Simulation summary

Formula & Functional & Electron barrier [eV] \\
\hline
Rh (001)/KCl (001) stack & r²SCAN+rVV10 with HSE06 band edges & 2.40 \\